Simulation summary

Within HISS, a thin film exposing the (112̄0) face of In₄NP₃ (around 10 Å in thickness) is found to have an EA of 4.21 eV.
Within DFT (PBEsol), the neutral molybdenum vacancy in ZnMoN₂ (space group P6₃mc, hexagonal) (32-atom cell, chemical potentials of the pure elements) is found to have a formation energy E_f of 7.25 eV.
Cd₃Hg₂Se₂Te₃(010) (space group Cm, monoclinic) (6.7-Å-thick slab) was studied in HSE06 hybrid DFT, where its computed band-gap energy equals 1.82 eV.
Within DFT-LDA, Sr₂Pt₂Al₃(001) (space group C2/m, monoclinic) (19.4-Å-thick slab) (remark: doubtful: it includes the strain energy of another functional's geometry) is found to have an E_surf of 1.25 J m-2.
In experiments on SrRuO3 (GdFeO3-type orthorhombic perovskite, Pnma), the saturation moment per atom is 0.32 μB (approximate). monostrontium ruthenate (SrRuO₃) (space group Imma, orthorhombic) was studied in DFT (PBEsol), where its magnetic moment per atom equals 0.35 Bohr magnetons per atom.
TlCoBiCl₆(112̄0) (space group P312, trigonal) (13.4-Å-thick slab) was studied in r²SCAN+rVV10, where its magnetic moment per atom equals 0.33 Bohr magnetons per atom.
Within PBEsol+DMFT, sodium at the aluminum position in inverse Heusler Mn₂CoAl (1 out of 8) is found to have a max. long-lived d moment (PM state) of 2.431 Bohr magnetons and a largest instantaneous d-shell magnetic moment of 2.886 Bohr magnetons.
RuCo₂NiAl₄ (space group P4/mmm, tetragonal) was studied in PET-OMat-S (machine-learned potential), where its atomic volume equals 12.3 Å3/atom.
Within rev-vdW-DF2, In₂PbF₄ (space group I4/mmm, tetragonal) (remark: doubtful: it includes the strain energy of another functional's geometry) is found to have a ΔH_f of -2.05 eV atom⁻¹.
CrIr₅(110) (space group P4/mmm, tetragonal) (3.8-Å-thick slab) was studied in DFT (PBEsol), where its density of states within about 0.2 eV of the Fermi energy equals 1.826 states/eV per atom.
Within DFT (PBEsol), CoNi₂Cu(100) (space group I4/mmm, tetragonal) (7.0-Å-thick slab) is found to have a magnetic moment per atom of 0.76 Bohr magnetons per atom.
Within DFT-LDA, the (100) surface of YCoGe2 (space group Cmcm) (8.2 Å film) is found to have a density of states within about 0.2 eV of the Fermi energy of 0.721 states/eV per atom.
Mg₂ScSn₃(100) (space group Cmmm, orthorhombic) (9.0-Å-thick slab) was studied in r²SCAN+D3(BJ)-ATM, where its E_surf equals 0.80 J m-2.
A neutral K vacancy in KInSbH (space group R3m) (52-atom cell, from the pure elements) was studied in r²SCAN+D4 (remark: doubtful: it includes the strain energy of another functional's geometry), where its formation energy E_f equals 2.39 eV.
Within r2SCAN meta-GGA, Li₂Mg₂BiAs (space group P4̄m2, tetragonal) is found to have a θ_D from elastic constants of 317.4 K.
Cd substituting for Al (next to 6 Al and 8 Ru) in Ru3PtAl4 (space group Pmmm) (1 in 16) was studied in OFR2 (remark: doubtful: it includes the strain energy of another functional's geometry), where its substitution energy E_sub equals 2.86 eV.